Simulation summary

- K2LiIrH6 (P-3m1, no. 164): GGA-PBEsol mean atomic volume 13.8 Å^3/atom
- KAg3ZrSe4 (P-43m, no. 215): r2SCAN+D3(BJ)-ATM mean atomic volume 29.8 Å^3/atom
- ZrAuAg (I4mm, no. 107): PET-OMAD-S (machine-learned potential) mean atomic volume 18.2 Å^3/atom
- HfZrTiTe5S (P1, no. 1): HSE06+D3(BJ) mean atomic volume 26.1 Å^3/atom
- Ga2Te2S (Cc, no. 9): GGA-PBEsol mean atomic volume 29.2 Å^3/atom
- Sr2MgCdAl8 (Immm): GGA-PBEsol mean atomic volume 21.9 Å^3/atom
- ordered Ga0.2Al0.8P (I-4, no. 82), (001) biaxial strain, ε = -0.8%: BEEF-vdW mean atomic volume 20.7 Å^3/atom
- CsKAgAs (Ama2, no. 40): HSE mean atomic volume 34.5 Å^3/atom
- Sc2Ti4C3 (C2/m, no. 12): DFT-LDA mean atomic volume 13.7 Å^3/atom
- Ga2AlAs3 (P3m1): GFN1-xTB (tight binding) mean atomic volume 23.2 Å^3/atom
- CaMnCr4Se8 (F-43m, no. 216): HSE mean atomic volume 23.1 Å^3/atom
- CsOsF6 (R-3, no. 148), uniaxially strained by +1.5% along [1-100]: GGA-PBEsol (remark: doubtful: two programs disagree under PBEsol) mean atomic volume 18.5 Å^3/atom